Computed values

Crystal	System	Functional	Length of the Cl-Ge bond anchoring it to the surface prior to recoil [angstrom]	q(Cl) of the kicked atom (Bader partitioning, before recoil) [e]
surface formed when 12.5 Cl atoms per nm² are added to clean Ge(100) with p(2×2) dimer buckling	recoil ejection of Cl from the surface, Cl recoil perpendicular to and away from the surface, outermost site, 1 Cl–Ge surface bond, cell area 1.28 nm², 0 K	r2SCAN	2.15	-0.48